Calculated properties

| Crystal | Symmetry | Method | Result |
|---|---|---|---|
| orthorhombic Mn3O2Te | Ibam | DFT-r2SCAN | formation energy with respect to competing phases 120 meV atom⁻¹ |
| monoclinic TiGeRuO6 | Pc | DFT-r2SCAN | formation energy with respect to competing phases 10 meV atom⁻¹; cohesion energy 5.65 eV per atom |
| tetragonal MnFeN2 | I-42d | DFT-r2SCAN | formation energy with respect to competing phases 43 meV atom⁻¹; density of states at the Fermi level 0.34 per eV per atom |
| orthorhombic BiGa3O6 | Cmc2_1 | r2SCAN+rVV10 | formation energy with respect to competing phases 24 meV atom⁻¹; cohesion energy 4.81 eV per atom |
| trigonal CaAlSn5 | P-3m1 | DFT-r2SCAN | formation energy with respect to competing phases 28 meV atom⁻¹; density of states at the Fermi level 0.10 per eV per atom |
| monoclinic MnFeF6 | C2/c | r2SCAN+U | formation energy with respect to competing phases 16 meV atom⁻¹ |
| monoclinic Mg2(SO4)S | C2/m | r2SCAN+rVV10 | formation energy with respect to competing phases 92 meV atom⁻¹; cohesion energy 4.65 eV per atom |
| K2BaBi3MnFe5O15 | P-1 | DFT-r2SCAN | formation energy with respect to competing phases 25 meV atom⁻¹ |
| orthorhombic ZnIn2SnO6 | Ibca | r2SCAN+rVV10 | formation energy with respect to competing phases 32 meV atom⁻¹; cohesion energy 4.59 eV per atom |
| rhombohedral Fe6TeO12 | R-3 | DFT-r2SCAN | formation energy with respect to competing phases 85 meV atom⁻¹ |
| LaNbO3 | Pma2 | DFT-r2SCAN | formation energy with respect to competing phases -1 meV atom⁻¹ |
| rock-salt cobalt(II) oxide | Fm-3m | r2SCAN+U | formation energy with respect to competing phases -68 meV atom⁻¹ |